tetragonal PtS (platinum monosulfide) [P4_2/m, tetragonal], +1.5% biaxial strain in the (001) plane, other dimensions held / HSE / avg. NN distance r_NN 2.336 angstrom / shortest S–neighbor distance in the first coordination shell 2.320 angstrom / maximum first-shell bond length around sulfur 2.372 angstrom
tetragonal Ti4Cr [I4/m, tetragonal], +3% biaxial strain in the (001) plane, other dimensions held / GGA-PBEsol / avg. NN distance r_NN 2.575 angstrom / shortest Cr–neighbor distance in the first coordination shell 2.575 angstrom / maximum first-shell bond length around chromium 2.575 angstrom
tetragonal Ti2N2O [I4/mmm, tetragonal], on the lattice of Zr2N2O / r²SCAN / avg. NN distance r_NN 2.040 angstrom / average of the 5 shortest interatomic distances from the Ti site 2.122 angstrom
orthorhombic La2PtGe3 [Imm2, orthorhombic], on the lattice of La2PtSi3 / r²SCAN / avg. NN distance r_NN 2.663 angstrom / average of the 3 shortest interatomic distances from the Ge site 2.433 angstrom
orthorhombic TaCu [Cmmm, orthorhombic], on the lattice of TaAl / r²SCAN / avg. NN distance r_NN 2.815 angstrom / average of the 12 shortest interatomic distances from the Cu site 2.866 angstrom
BaAs [P-62m], on the lattice of BaSb / r²SCAN / avg. NN distance r_NN 3.019 angstrom / first-shell ⟨d⟩ at the As site 2.593 angstrom
Mo2SSe2Te [Pm], +2% biaxial strain in the (001) plane, other dimensions held / HSE06+D3 / avg. NN distance r_NN 2.493 angstrom / shortest Se–neighbor distance in the first coordination shell 2.517 angstrom / maximum first-shell bond length around selenium 2.535 angstrom
VTaC [P21/m], on the lattice of TiTaC / r²SCAN / avg. NN distance r_NN 2.123 angstrom / average of the 3 shortest interatomic distances from the V site 2.087 angstrom
rhombohedral Pb2In2STe4 [R3m, rhombohedral], on the lattice of Pb2Bi2STe4 / r2SCAN+rVV10 / avg. NN distance r_NN 2.946 angstrom / average of the 6 shortest interatomic distances from the In site 3.063 angstrom
tetragonal RuIn3 [P4_2/mnm, tetragonal], +2% biaxial strain in the (110) plane, other dimensions held / r²SCAN / avg. NN distance r_NN 2.701 angstrom / shortest Ru–neighbor distance in the first coordination shell 2.655 angstrom / maximum first-shell bond length around ruthenium 3.179 angstrom
tetragonal ordered Ga0.75Al0.25P [P-4m2, tetragonal], on the lattice of Ga3AlAs4 / r²SCAN / avg. NN distance r_NN 2.454 angstrom / average of the 4 shortest interatomic distances from the P site 2.455 angstrom
tetragonal Nb4Co3Ir [I4/mmm, tetragonal], -4.5% uniaxial strain along [110], other dimensions held / r²SCAN / avg. NN distance r_NN 2.643 angstrom / shortest Co–neighbor distance in the first coordination shell 2.643 angstrom / maximum first-shell bond length around cobalt 2.732 angstrom
tetragonal MnZnSn [P4/nmm, tetragonal], on the lattice of MnZnGe / r²SCAN / avg. NN distance r_NN 2.542 angstrom / average of the 9 shortest interatomic distances from the Sn site 2.736 angstrom
trigonal LaNi2As2 [P-3m1, trigonal], on the lattice of SrNi2As2 / r²SCAN / avg. NN distance r_NN 2.464 angstrom / average of the 6 shortest interatomic distances from the La site 3.077 angstrom
monoclinic Mg2Cd4TeSSe4 [C2/m, monoclinic], -2.25% biaxial strain in the (001) plane, other dimensions held / r²SCAN / avg. NN distance r_NN 2.716 angstrom / shortest Se–neighbor distance in the first coordination shell 2.711 angstrom / maximum first-shell bond length around selenium 2.862 angstrom
Sc4La3BiO12 [P1], +2% biaxial strain in the (001) plane, other dimensions held / r²SCAN / avg. NN distance r_NN 2.154 angstrom / shortest O–neighbor distance in the first coordination shell 2.038 angstrom / maximum first-shell bond length around oxygen 2.506 angstrom
2H-tungsten telluride [P6_3/mmc, hexagonal], +2.4% biaxial strain in the (0001) plane, other dimensions held / r2SCAN+rVV10 / avg. NN distance r_NN 2.740 angstrom / shortest W–neighbor distance in the first coordination shell 2.740 angstrom / maximum first-shell bond length around tungsten 2.740 angstrom
rhombohedral GaAl2BAs4 [R3m, rhombohedral], on the lattice of GaAl2BP4 / r²SCAN / avg. NN distance r_NN 2.231 angstrom / first-shell ⟨d⟩ at the As site 2.277 angstrom
triclinic LaSeO3F [P-1, triclinic], -4.5% uniaxial strain along [001], other dimensions held / r²SCAN / avg. NN distance r_NN 1.909 angstrom / shortest F–neighbor distance in the first coordination shell 2.346 angstrom / maximum first-shell bond length around fluorine 2.370 angstrom
rhombohedral KLaCs2I6 [R3, rhombohedral], on the lattice of KLaTl2I6 / r²SCAN / avg. NN distance r_NN 3.267 angstrom / average of the 6 shortest interatomic distances from the Cs site 3.902 angstrom
cubic Cu2O (dicopper oxide) [Pn-3m, cubic], +3% biaxial strain in the (111) plane, other dimensions held / r²SCAN / avg. NN distance r_NN 1.879 angstrom / shortest Cu–neighbor distance in the first coordination shell 1.875 angstrom / maximum first-shell bond length around copper 1.883 angstrom
orthorhombic PtPbS [Pca2_1, orthorhombic], on the lattice of PtSnS / r²SCAN / avg. NN distance r_NN 2.495 angstrom / average of the 4 shortest interatomic distances from the Pb site 2.678 angstrom
orthorhombic BaLaAgS3 [Cmcm, orthorhombic], +3% uniaxial strain along [001], other dimensions held / HSE / avg. NN distance r_NN 2.710 angstrom / shortest S–neighbor distance in the first coordination shell 2.537 angstrom / maximum first-shell bond length around sulfur 3.155 angstrom
monoclinic B4N3P [Cm, monoclinic], -1.5% biaxial strain in the (001) plane, other dimensions held / r²SCAN / avg. NN distance r_NN 1.605 angstrom / shortest N–neighbor distance in the first coordination shell 1.550 angstrom / maximum first-shell bond length around nitrogen 1.696 angstrom